{"compound": "bare NiSi(010), in the setting Pnma, whose b is the shortest axis", "system": "W atom (in Cl4W; bonded to 4 Cl, and to Si and 2 Ni of the surface) of reacted WCl6 (split into Cl4W (on Ni and Si) and 2 × Cl (on Si)), coverage 0.89 per nm²", "method": "r2SCAN on r2SCAN+rVV10 geometries", "remark": "the thin slab distorts; the surface is metastable, as it has a lower form; other products may be lower", "ground-state QTAIM charge of W [e]": 1.49, "Bader charge on W in the core-hole state, including the charge of the hole [e]": 0.98, "extra electrons in the adsorbate's Bader volumes with the core hole relative to the ground state (overestimate of charge transfer)": 1.33}
{"compound": "alpha-quartz SiO2", "space_group": "P3221", "system": "Ga on Si's site next to N on O's site, charge +1, spin 1/2, about C1 symmetry, nucleus: O with 2 Si at 1.59 to 1.63 Å, 2.72 Å from the atom with the most spin", "method": "hybrid DFT (HSE06)", "smallest-magnitude principal value of the ¹⁷O hyperfine tensor [MHz]": -1.84, "¹⁷O A-tensor eigenvalue of intermediate magnitude [MHz]": -1.92, "¹⁷O principal hyperfine coupling constant (largest in magnitude) [MHz]": -14.3, "core spin-polarisation contribution to A_iso(¹⁷O) [MHz]": 3.12}
{"compound": "one Mo atom on free-standing monolayer 1H-MoSe2 with one Mo vacancy", "method": "RPBE on r2SCAN+rVV10 geometries", "remark": "the same calculation in r2SCAN+rVV10 missed its lab check", "E_sheet + E_free atom − E_sheet+atom at the most stable site [eV]": 11.39, "transition-state energy relative to the isolated atom, for passage through the sheet [eV]": -3.78, "relative energy of the deepest site (zero: adatom on pristine sheet) [eV]": -10.92, "energy at the top of the pass-through path measured from the adatom state on the pristine monolayer [eV]": -3.31}
{"compound": "pseudomorphic osmium on nickel (110)", "system": "2 atomic layers", "method": "r2SCAN+rVV10", "workfunction [eV]": 5.26, "nearest-neighbor distance from the first layer to substrate Ni [Å]": 2.56, "net Bader charge per atom of the first layer [e]": -0.01, "absolute Hirshfeld spin moment per atom of the top layer [μB]": 0.23, "d-band center of the top layer relative to the Fermi level [eV]": -1.95}
{"compound": "amorphous In-Ga oxide (In:Ga = 3:1)", "system": "O atom (neighbours In at 2.04 Å (which has 4 O), In at 2.06 Å (5 O), In at 2.09 Å (5 O); 2.54 Å from the defect) at an O vacancy (charge 0; the missing O was bonded to 2 In and 1 Ga; nearest metals Ga at 1.6 Å, In at 2.2 Å, In at 2.6 Å, Ga at 3.0 Å and In at 3.6 Å), 1 eV broadening, energy scale calibrated to ZnO's measured peak", "method": "r2SCAN with a full core hole", "remark": "such values missed their lab check; a learned potential made the glass", "onset energy of the oxygen K-edge NEXAFS spectrum at the 0.25 Mb level [eV]": 531.19, "spectral centroid Ec of the oxygen K-edge absorption in the range 528 to 548 eV [eV]": 538.26, "X-ray absorption peak energy Ep (O K edge, 1st of 2 peaks) [eV]": 533.2, "O K-edge XAS peak position (peak 2 of 2) [eV]": 541.8}
{"compound": "AlN(0001) slab in which three of every four top aluminum atoms carry NH2 and the fourth carries NH3", "system": "reaction N-H* + hexyne → N-(hexyne·H)* (hexyne = 3-hexyne), slab cell with a surface area of 1.00 nm²", "method": "HSE06-D3(BJ)//r2SCAN+rVV10", "remark": "r2SCAN+rVV10 missed its lab check on barriers; a higher saddle may lie on the way; a lower path may exist; the polar slab has an unscreened field", "reaction barrier from the adsorbed state [eV]": 2.01, "transition-state energy referenced to the reactants at infinite separation [eV]": 1.46}
{"compound": "Pd (palladium)", "space_group": "No. 225", "system": "N(i), most stable site with zero-point energy, N next to 6 Pd, N taken from N2 gas", "method": "DFT (r2SCAN)", "remark": "this method missed its lab check on heats of solution; run without spin, though r2SCAN would give the crystal moments", "heat of solution with zero-point correction [eV]": 1.31}
{"compound": "C2H4* → CH2CH* + H* on the N-terminated ε-TaN(10-11) surface", "method": "optB88-vdW//rev-vdW-DF2", "remark": "not checked against measurements", "reaction energy E_rxn, non-interacting separate adsorbates [eV]": -0.39}
{"compound": "gas-phase dissociative electron attachment e⁻ + SiF3(OSiMe3) → SiF3 + OSiMe3⁻", "method": "r2SCAN-D4//ωB97X-D3(BJ)", "remark": "not checked against measurements", "0 K thermochemical limit for the reaction [eV]": 3.19}
{"compound": "the reaction WCl6(g) + 5 SiH2I2(g) → WSi2(s) + 3 SiCl2(g) + 10 HI(g)", "method": "r2SCAN+rVV10//rev-vdW-DF2", "remark": "this method missed its lab check, putting depositions too far uphill", "electronic reaction energy ΔEr [eV]": 7.08, "reaction Gibbs energy at 200 °C with all gaseous species at partial pressures of 1 bar [eV]": 1.98, "reaction Gibbs energy at 300 °C with all gaseous species at partial pressures of 1 bar [eV]": 1.04, "reaction Gibbs energy at 400 °C with all gaseous species at partial pressures of 1 bar [eV]": 0.10}
{"compound": "adsorbate-free Au(111) surface", "system": "ordered monolayer of the thiol C12H26S (R-SH → RS* + ½ H2, R = dodecyl)", "method": "rev-vdW-DF2", "remark": "this kind of calculation missed its lab check; without the metal adatoms that real thiolates bind; without the herringbone reconstruction", "packing density with the lowest energy per molecule among 3.92, 4.58 and 5.49 [molecules/nm²]": 4.58}
{"compound": "surface reaction CH2NH_ads → CH2_ads + NH_ads on NiSi2(111), Si termination", "method": "RPBE//rev-vdW-DF2", "ETS − EIS, with the adsorbed reactant as initial state [eV]": 1.61, "Ea,app (from the gas-phase reactant) [eV]": 0.82}
{"compound": "Ni2Ga", "space_group": "No. 194", "system": "after r2SCAN structural relaxation", "method": "LAK", "remark": "the lattice has imaginary phonons at 295 K in one or more functionals", "mean Fermi velocity vF [×10⁵ m/s]": 4.92}
{"compound": "(OH + H)/Ge(100)-(2×1) (one pair on each dimer, every OH on the same side of the row)", "system": "etch step (*Ge)2(*GeH)Ge(OH) + HCl(g) → (*Ge)2(*GeH)GeCl + H2O(g) (HCl replacing OH), at the Ge that starts bonded to O at 1.80, Ge at 2.44, Ge at 2.45 and Ge at 2.52 Å, whose 1.80 Å bond breaks, 1.28 nm² cell", "method": "rev-vdW-DF2//r2SCAN+rVV10", "remark": "not checked against measurements", "energy of the separated products relative to the separated reactants [eV]": -0.64, "ΔE (separated reactants → adsorbed products) [eV]": -1.22, "desorption energy of the gas-phase product [eV]": 0.59}
{"compound": "freestanding (011)-oriented Hf0.5Zr0.5O2 thin film 8 cation layers thick, cut from the ferroelectric orthorhombic Pca2_1 phase", "system": "P along c, Hf and Zr ordered on alternate planes, 1×2 in-plane supercell, transfer of 1 O²⁻ per 75 Å² from the negative side to the positive side", "method": "r2SCAN+rVV10", "remark": "not checked against measurements", "interplanar spacing of cation planes 1 and 2, indexed from the surface the polarization points toward [Å]": 1.481, "interplanar spacing of cation planes 2 and 3, indexed from the surface the polarization points toward [Å]": 1.884, "interplanar spacing of cation planes 3 and 4, indexed from the surface the polarization points toward [Å]": 1.735, "interplanar spacing of cation planes 4 and 5, indexed from the surface the polarization points toward [Å]": 1.818, "interplanar spacing of cation planes 5 and 6, indexed from the surface the polarization points toward [Å]": 1.743, "interplanar spacing of cation planes 6 and 7, indexed from the surface the polarization points toward [Å]": 1.885}
{"compound": "pair of neutral Nb and Sn atoms in vacuum", "system": "lowest-energy electronic solution found, vs. two non-interacting atoms", "method": "scalar-relativistic r2SCAN", "remark": "not checked against measurements", "E_int at R = 1.4 Å [eV]": 46.86, "E_int at R = 1.5 Å [eV]": 30.87, "E_int at R = 1.6 Å [eV]": 20.12, "E_int at R = 1.8 Å [eV]": 7.862, "E_int at R = 2 Å [eV]": 1.811, "E_int at R = 2.2 Å [eV]": -0.747}
{"compound": "amorphous In-Ga-Zn oxide (In:Ga:Zn = 2:1:2)", "system": "O atom (bonded to 1 In, 1 Ga and 1 Zn at 1.82 to 2.10 Å), defect-free, quenched sample 1", "method": "LAK on r2SCAN geometries", "remark": "such values missed their lab check; a learned potential made the glass", "NQCC C_Q for ¹⁷O [MHz]": 3.71}
{"compound": "aqueous cleavage of the Si-O bond of Si(OSiH3)(OH)2-OSiH3 (a cluster model of SiO2) by water (helped by NH4⁺)", "system": "3 added explicit waters, c(etchant) = 1 mol/L, along the associative path", "method": "ωB97M-V/SMD//B3LYP-D4", "remark": "this method missed its lab check", "ΔE_elec of the reactant complex vs. separated reactants [kJ/mol]": -51.3, "electronic energy of transition state 1 (silicon–oxygen bond formation) referenced to the infinitely separated reactants [kJ/mol]": -10.2, "relative electronic energy of the first intermediate (adduct, separated reactants = 0) [kJ/mol]": -14.0, "ΔE(TS2, H transfer) relative to separated reactants [kJ/mol]": 16.7, "electronic energy of the second intermediate (adduct) relative to the isolated reactants [kJ/mol]": 4.9, "electronic energy of the third transition state (hydrogen transfer) with respect to the separated reactants [kJ/mol]": 6.3}
{"compound": "bare Ru(0001) slab", "system": "surface Ru atom (bonded to 9 Ru, and to S of the adsorbate; level with the adsorbate-free surface's top heavy atom; one of 2 alike) beside the adsorbed product of the step EtSH → SEt* + H* (EtSH dissociates at a bond to H), adsorbed at an areal density of 0.99/nm²", "method": "RPBE ΔSCF on r2SCAN+rVV10 geometries", "remark": "its lab check passed, but had no case like this; the product may have lower forms", "Ru 3d5/2 core-level binding energy (CLBE, Fermi-level reference, aligned to one measured peak) [eV]": 279.73, "Ru 3d5/2 BE shift from the substrate signal [eV]": -0.27}
{"compound": "Al(C2H5)Cl2 adsorbed on Al-terminated RuAl(100)", "method": "rev-vdW-DF2", "ΔE_ZPE upon adsorption [eV]": 0, "net adsorbate charge (Bader partitioning of the electron density) [e]": -0.45, "change in work function due to adsorption of one adsorbate per 1.07 nm² [eV]": 0.55, "upper end of the adsorbate's harmonic vibrational spectrum [cm⁻¹]": 2982}
{"compound": "gaseous InHEt2", "system": "name: diethylhydridoindium", "method": "ωB97M-V//ωB97X-D3(BJ)", "remark": "not checked against measurements", "vertical ionization energy [eV]": 8.67, "adiabatic ionisation potential (AIP) [eV]": 7.78, "adiabatic electron affinity (AEA) [eV]": 0.35, "anion vertical detachment energy [eV]": 1.04}
{"compound": "the gas-phase dissociative ionization e⁻ + C2F5CH2OH → CF3CF2CH2O + H⁺ + 2 e⁻", "system": "parent molecule: 2,2,3,3,3-pentafluoro-1-propanol", "method": "B2GP-PLYP-D3(BJ)//ωB97X-D3(BJ)", "remark": "this method's mean absolute error is over its lab check's limit", "0 K thermochemical limit for the reaction [eV]": 18.02}
{"compound": "nitrogen-decorated oxygen vacancy close to the a-Al2O3/bixbyite-In2O3(001) interface", "system": "a-Al2O3 side of interface 1, d = 0.1 Å", "method": "hybrid DFT (HSE06)", "remark": "one site in one model", "total spin magnetisation in charge state +3 [μB]": 0.00, "shortest bond length of the N atom, to O, charge state +3 [Å]": 1.201, "IAO-based partial atomic charge on N at total charge +3 [e]": -0.09}
{"compound": "ZnInGaO4 (indium gallium zinc oxide)", "space_group": "No. 160", "system": "Ir(Ga)", "method": "DD-RSH-CAM", "emission FWHM at 300 K for hole capture in charge state 0 [eV]": 0.64}